DFT results

r2SCAN molecular dynamics gives the recoil ejection of H from the surface of H-terminated Si(110) (one H per surface Si) after addition of 0.8 HCl per nm² (outermost H atom with 1 H-Si bond to the surface, 3.875 eV recoil along the outward surface normal, 1.25 nm² cell, 0 K, single trajectory) a peak pull-back force F$_{max}$(H) of 2.93 eV/Å, a vertical distance risen by H at the point of strongest force of 0.62 Å, a polar emission angle as the H comes clear of the surface of 30 deg, an E$_{kin}$,∥(H) on clearing the surface of 0.06 eV, a substrate kinetic energy as the hydrogen atom escapes from the surface of 0.04 eV and a largest displacement of any substrate atom when the hydrogen atom breaks free of the surface of 0.09 Å.